## V3OsB4 (Pmm2)
PBE results
formation energy: -0.6 eV per atom

## La5Ge3As (P63/mcm)
PBE results
density: 6.14 g/cm³
energy above competing phases: 103 meV/atom
cohesive energy: 4.81 eV/atom
states at Fermi level: 0.16 per eV per atom